| Compound | Symmetry | Case | Theory | Result |
|---|---|---|---|---|
| Sn₂CuZr(100) | P4/nmm, #129 | 4.1 Å thin film | DFT-PBEsol | average nearest-neighbor distance ⟨d_NN⟩ 2.648 Å; height difference between the highest and lowest nuclei in the film 3.058 Å; minimum nearest-neighbour distance 2.590 Å |
| SiO₂ | - | slab cut parallel to the (0001) plane, thickness ≈ 7 Å, Se substituted for the outermost O | DFT-PBE | average nearest-neighbor distance ⟨d_NN⟩ 1.702 Å; out-of-plane distance between the outermost atoms 8.508 Å; shortest interatomic distance between a substituted site and the remainder of the film 2.080 Å |
| WGeSi | Cmmm | (100) surface, 9.3 Å film | DFT-PBE | average nearest-neighbor distance ⟨d_NN⟩ 2.563 Å; height difference between the highest and lowest nuclei in the film 7.469 Å; minimum nearest-neighbour distance 2.488 Å |
| ZnMgO₂(100) | Pmn2₁, #31 | 9.8 Å thin film | DFT-PBEsol | average nearest-neighbor distance ⟨d_NN⟩ 1.928 Å; height difference between the highest and lowest nuclei in the film 8.201 Å; minimum nearest-neighbour distance 1.869 Å |
| eta2-CuAl(100) | - | 13.7 Å thin film | DFT-PBEsol | average nearest-neighbor distance ⟨d_NN⟩ 2.448 Å; height difference between the highest and lowest nuclei in the film 12.20 Å; minimum nearest-neighbour distance 2.399 Å |
| wurtzite AlAs | P63mc | (11-20) surface, 6.0 Å film | DFT-PBEsol | average nearest-neighbor distance ⟨d_NN⟩ 2.434 Å; height difference between the highest and lowest nuclei in the film 4.441 Å; minimum nearest-neighbour distance 2.410 Å |
| hexagonal close-packed Zn(10-10) | - | 6.8 Å thin film | DFT-PBEsol | average nearest-neighbor distance ⟨d_NN⟩ 2.586 Å; height difference between the highest and lowest nuclei in the film 4.819 Å; minimum nearest-neighbour distance 2.586 Å |
| BiMn₂As(11-20) | P-6m2, #187 | 7.6 Å thin film | DFT-PBEsol | average nearest-neighbor distance ⟨d_NN⟩ 2.508 Å; height difference between the highest and lowest nuclei in the film 6.409 Å; minimum nearest-neighbour distance 2.427 Å |
| PbCoNb(110) | F-43m, #216 | 10.6 Å thin film | DFT-PBEsol | average nearest-neighbor distance ⟨d_NN⟩ 2.493 Å; height difference between the highest and lowest nuclei in the film 9.089 Å; minimum nearest-neighbour distance 2.353 Å |
| InAlN2 | R3m | (11-20) surface, 6.7 Å film | DFT-PBE | average nearest-neighbor distance ⟨d_NN⟩ 1.915 Å; height difference between the highest and lowest nuclei in the film 5.407 Å; minimum nearest-neighbour distance 1.820 Å |
| W₅Ti(010) | Cmmm, #65 | 13.5 Å thin film | DFT-PBE | average nearest-neighbor distance ⟨d_NN⟩ 2.705 Å; height difference between the highest and lowest nuclei in the film 11.17 Å; minimum nearest-neighbour distance 2.667 Å |
| ZnPbS₂(11-20) | R3m, #160 | 3.9 Å thin film | DFT-r2SCAN | average nearest-neighbor distance ⟨d_NN⟩ 2.363 Å; height difference between the highest and lowest nuclei in the film 2.162 Å; minimum nearest-neighbour distance 2.249 Å |